- gaseous [BiBr3]2: PBE0-D3(BJ) shortest Bi-Br distance (centre to ligand) 2.592 Å, longest Bi-Br distance (centre to ligand) 3.481 Å, intrinsic atomic orbital charge on the central Bi 0.97 e, Bader charge on the central Bi 1.41 e, distance between the two central atoms 4.085 Å